rev-vdW-DF2//r²SCAN+rVV10 gives the reaction Hf(MeCp)2Me(OMe) → C14H19HfO* + H* (by C-H scission; Hf(MeCp)2Me(OMe) = methoxo(methyl)bis(methylcyclopentadienyl)hafnium) at a full inhibitor layer of aniline (bound by aniline → C6H6N* + ½ H2; 2.7 per nm²) on pristine W(110) (surface cell area 1.48 nm²) (remark: not checked against measurements) a transition-state energy (relative to the separated reactants) of 0.18 eV, an activation barrier (from the adsorbed state) of 1.03 eV, a shift of the transition-state energy by the inhibitor (inhibited less uninhibited surface, each at its best site) of 2.57 eV and a reaction energy (from the separated reactants to the adsorbed products) of -0.70 eV.
optB88-vdW//r²SCAN+rVV10 predicts that the reaction O-H* + HfCp(NMe2)3 → O-Hf(C5H5)(NMe2)2* + HNMe2 (HfCp(NMe2)3 = (cyclopentadienyl)tris(dimethylamido)hafnium) at a full inhibitor layer of octylphosphonic acid (bound by OctPO3H2 + OH* → PC8H17O3* + H* + H2O; 5.0 per nm²) on amorphous HfO2 with 6.7 OH per nm² (1.19 nm² cell) (remark: not checked against measurements; a structure isn't fully relaxed; from a constrained structure, not a true saddle; one patch of a glass that a learned potential made; the reference layer relaxed to a lower form) has a transition-state energy (relative to the separated reactants) of 17.76 eV, an activation barrier (from the adsorbed state) of 18.63 eV and a shift of the transition-state energy by the inhibitor (inhibited less uninhibited surface, each at its best site) of 19.49 eV.
transition-state theory on optB88-vdW//r²SCAN+rVV10 gives the reaction O-[C5H10F3Si]* + Ru(EtCp)2 → O-Ru(EtCp)* + [C5H10F3Si]EtCp (Ru(EtCp)2 = bis(ethylcyclopentadienyl)ruthenium) at a full inhibitor layer of (dimethylamino)dimethyl(3,3,3-trifluoropropyl)silane (bound by SiMe2(C2H4CF3)(NMe2) + H* → SiC5H10F3* + C2H7N; 2.1 per nm²) on amorphous SiO2 with 4.1×10¹⁴ OH/cm² (1.45 nm² surface unit cell, gas-phase pressure of 10 Pa) (remark: not checked against measurements; a higher saddle may lie on the way; one patch of a glass that a learned potential made; the slab has a lower form; with estimated vibrations) a log10 of the net rate per site in s⁻¹, ignoring competing reactions (150 °C) of -39.1, a log10 of the net rate per site in s⁻¹, ignoring competing reactions (250 °C) of -30.8 and a log10 of the net rate per site in s⁻¹, ignoring competing reactions (350 °C) of -25.2.
transition-state theory on optB88-vdW//r²SCAN+rVV10 predicts that the reaction C2H5S* + H2 → C2H6S + H* at a full inhibitor layer of diethyl sulfide (bound by Et2S → C2H5S* + C2H5*; 2.2 per nm²) on bare TiN(100) surface (1.78 nm² surface unit cell, gas-phase pressure of 10 Pa) (remark: r2SCAN+rVV10 missed its lab check on layers' densities and losses) has a Arrhenius activation energy of the reaction from the adsorbed state (250 °C) of 0.53 eV, a log10 of the rate constant of the reaction from the adsorbed state in s⁻¹ (250 °C) of 6.9, a log10 of the reverse rate constant in s⁻¹ (250 °C) of 12.4, a Arrhenius activation energy of desorption of the gaseous product (250 °C) of 1.15 eV, a log10 of the rate constant of desorption of the gaseous product in s⁻¹ (250 °C) of 6.1 and a log10 of the reaction probability per collision (250 °C) of -14.4.